## NbVMo3 (Cmcm), (110) surface, 8.5 Å film
SG4 results
N(E) within ~0.2 eV of E_F: 0.802 states/eV per atom

## (100) CaMg₂Cu₄ surface (I4/mmm), 16.4 Å thick film
PBEsol results
N(E) within ~0.2 eV of E_F: 0.387 states/eV per atom

## (100) CaPd₄Bi₂ surface (P4₂/mnm), 8.0 Å thick film
r2SCAN results
N(E) within ~0.2 eV of E_F: 0.475 states/eV per atom

## Y4ZnGa3 (Imm2)
r2SCAN results
N(E) within ~0.2 eV of E_F: 0.755 states/eV per atom